First-principles data

Compound  Space group  System  Functional  Result
CdHfAs2O8  I-4m2  biaxially strained by -2.4% in the (001) plane  CHGNet 0.3.0 (machine-learned potential)  strain energy Es 8.189 meV per atom; mean in-plane stress (negative in compression) -4.824 GPa
Y2HfSiO7  Cm  -0.5% axial strain in the [001] direction  MACE-MPA-0 (machine-learned potential)  strain energy Es 0.094 meV per atom; uniaxial stress (tension positive) -0.399 GPa
fluorite-type strontium fluoride  -  biaxially strained by +2.4% in the (110) plane  DFT (PBEsol)  strain energy Es 6.094 meV per atom; mean in-plane stress (negative in compression) 2.793 GPa
GeSi5  I-4m2  biaxially strained by -2.25% in the (001) plane  Tersoff (force field)  strain energy Es 9.509 meV per atom; mean in-plane stress (negative in compression) -3.350 GPa